[optB88-vdW//rev-vdW-DF2] surface reaction CFO_ads → CO_ads + F_ads on single-crystal Ru(0001) (remark: not checked against measurements): reaction energy for separately adsorbed reactants and products = -1.11 eV
[rev-vdW-DF2] AlF* + * → Al* + F* on Mo(111), with * a surface site (remark: this method puts whole depositions too far uphill): reaction energy for separately adsorbed reactants and products = 0.18 eV